Simulation summary

Compound  Space group  Theory  Remark  Result  expt.
K2SbBr5  C2  PBEsol  -  harmonic mean of the directional hole effective masses 0.928 m₀  -
Ba$_{2}$Zn$_{2}$OSe$_{2}$F$_{2}$  I4/mmm, tetragonal  PBEsol  -  harmonic mean of the directional hole effective masses 1.797 m₀; arithmetic mean of the Voigt and Reuss shear moduli 28.01 GPa; Young's modulus (Voigt–Reuss–Hill average) 73.94 GPa; elastic modulus C$_{11}$ 115.8 GPa; elastic modulus C$_{12}$ 76.98 GPa  -
Li$_{6}$S$_{2}$Se  I4/mmm, tetragonal  optB88-vdW  -  harmonic mean of the directional hole effective masses 0.760 m₀  -
yttrium niobium oxide (Y$_{3}$NbO$_{7}$)  Cmcm, orthorhombic  PBEsol  -  harmonic mean of the directional hole effective masses 2.054 m₀; arithmetic mean of the Voigt and Reuss shear moduli 87.47 GPa; Young's modulus (Voigt–Reuss–Hill average) 219.6 GPa; ν$_{H}$ 0.255; polycrystalline longitudinal elastic wave velocity v$_{l}$ 6.917 km/s  Y3NbO7 (Fm-3m): Young's modulus = 236 GPa
indium gallium aluminum phosphide (InGa$_{3}$Al$_{2}$P$_{6}$)  P3m1, trigonal  r2SCAN+D4  -  harmonic mean of the directional hole effective masses 0.375 m₀  -
InAl$_{4}$P$_{4}$Sb  R3m, rhombohedral  r2SCAN+D3(BJ)-ATM+SOC  -  harmonic mean of the directional hole effective masses 0.271 m₀  -
Pb4S3Se  R3m  LDA  -  harmonic mean of the directional hole effective masses 0.662 m₀  -
cadmium stannate  C2/m, monoclinic  rSCAN  -  harmonic mean of the directional hole effective masses 1.376 m₀  -
barium lead tin telluride (BaPb$_{2}$SnTe$_{4}$)  P4/mmm, tetragonal  PBEsol  -  harmonic mean of the directional hole effective masses 0.171 m₀; arithmetic mean of the Voigt and Reuss shear moduli 20.25 GPa; Young's modulus (Voigt–Reuss–Hill average) 51.98 GPa; elastic modulus C$_{11}$ 72.24 GPa; elastic modulus C$_{12}$ 45.19 GPa  -
Y$_{2}$GeMoO$_{8}$  I$\bar{4}$, tetragonal  r2SCAN  doubtful  harmonic mean of the directional hole effective masses 3.471 m₀  -
K$_{2}$HfCl$_{2}$I$_{4}$  C2/m, monoclinic  MVS  -  harmonic mean of the directional hole effective masses 1.018 m₀  -
magnesium cadmium zinc sulfide (MgCdZnS$_{3}$)  P3m1, trigonal  MVS  -  harmonic mean of the directional hole effective masses 0.585 m₀  -
Ga$_{2}$TeSe  P$\bar{6}$m2, hexagonal  r2SCAN+D3(BJ)  -  harmonic mean of the directional hole effective masses 0.228 m₀  -
potassium rubidium silver oxide (KRbAg$_{2}$O$_{4}$)  Amm2, orthorhombic  r2SCAN  doubtful  harmonic mean of the directional hole effective masses 4.043 m₀  -
HfZrRh2Sb2  R3m  rMGGAC  -  harmonic mean of the directional hole effective masses 0.387 m₀  -
AlAsSiSe  P3m1, trigonal  SCAN+rVV10  -  harmonic mean of the directional hole effective masses 0.390 m₀  -